First-principles data

r2SCAN meta-GGA gives SrMg<sub>2</sub>NSb in P4/mmm (remark: doubtful: the cell and its end members may not have kept one structure) an energy of mixing from Sr3NSb and Mg3NSb in the Pm-3m structure of 127.1 meV/atom.

PET-OMat-S+D3(BJ) (machine-learned potential) predicts that Sr<sub>3</sub>Mg<sub>3</sub>N<sub>2</sub>Sb<sub>2</sub> in Fmmm (remark: doubtful: the cell and its end members may not have kept one structure) has an energy of mixing from Sr3NSb and Mg3NSb in the Pm-3m structure of 69.26 meV/atom.